YAuS2 (C2/c) | r²SCAN+rVV10 | electron density-of-states effective mass: 0.76 m₀ | effective density of states for electrons at T = 300 K: 1.7e+19 per cm³ | gap to the next-higher conduction band: 1.08 eV | effective hole mass: 0.56 m₀ | density of states effective mass of holes: 0.57 m₀ | valence band effective density of states Nv at 300 K: 1.1e+19 per cm³
tetragonal RuTa3W2 (P4/mmm) | DFT-r2SCAN | main component Vzz of the EFG tensor at W: 9.35 ×10²¹ V/m² | EFG asymmetry parameter η at the W site: 0.00 | main component Vzz of the EFG tensor at Ru: -5.85 ×10²¹ V/m² | EFG asymmetry parameter η at the Ru site: 0.00 | modulus of the ruthenium nuclear quadrupole coupling e²Qq/h: 65.1 MHz | position of the highest-frequency peak in the ruthenium NQR spectrum: 19.5 MHz